Task: estimate the DD-r²SCAN result for Mg on Hf's site next to Ti on Hf's site in monoclinic HfO2 (space group P21/c) (net spin 1 μB at charge -1 and 0 μB at charge -2) (remark: one charge is never the lowest (negative U); such values missed their lab check).
Answer: vertical transition energy for radiative electron capture, initial charge state -1 3.54 eV

Q: What does HISS give for ruthenium at an interstitial site (Ruᵢ) in 4H-SiC (net spin 0 μB at charge 0 and 1 μB at charge -1) (remark: one charge is never the lowest (negative U); such values missed their lab check)?
A: The vertical transition energy for radiative electron capture, initial charge state 0 is 0.28 eV, the vertical photoionisation energy for electron release from charge state -1 is 1.77 eV, the vertical emission energy for radiative hole capture at charge state -1 is 1.91 eV and the vertical photoionization energy for hole emission from charge state 0 is 3.40 eV.

Task: estimate the HSE06 result for the magnesium-phosphorus pair (MgSi–PSi) in α-quartz SiO₂ (space group P3₂21) (net spin 1 μB at charge +2 and 0 μB at charge +1) (remark: it has rearranged away from the named sites; such energies were too low in their lab check).
Answer: vertical transition energy for radiative electron capture, initial charge state +2 5.52 eV and vertical photoionization energy for hole emission from charge state +2 2.30 eV

Q: What does HISS give for tantalum incorporated on the hafnium sublattice (TaHf) in ZrHfO₄ (space group Pc) (net spin 0 μB at charge +1 and 1 μB at charge 0) (remark: the host also self-traps holes; such values missed their lab check)?
A: The vertical emission energy for radiative hole capture at charge state 0 is 4.14 eV and the vertical photoionization energy for hole emission from charge state +1 is 6.15 eV.

Q: What does HISS give for Al on Si's site next to S on Si's site in diamond cubic Si (space group Fd-3m) (net spin 0 μB at charge +1 and 1 μB at charge 0) (remark: such values missed their lab check)?
A: The vertical transition energy for radiative electron capture, initial charge state +1 is 0.17 eV, the vertical photoionisation energy for electron release from charge state 0 is 0.71 eV, the vertical emission energy for radiative hole capture at charge state 0 is 0.71 eV and the vertical photoionization energy for hole emission from charge state +1 is 1.25 eV.

Q: What does HISS give for iridium incorporated on the zirconium sublattice (IrZr) in monoclinic ZrO₂ (space group P2₁/c) (net spin 3 μB at charge +2 and 2 μB at charge +1) (remark: the spin is unsure; such values missed their lab check)?
A: The vertical transition energy for radiative electron capture, initial charge state +2 is 3.85 eV and the vertical photoionisation energy for electron release from charge state +1 is 5.69 eV.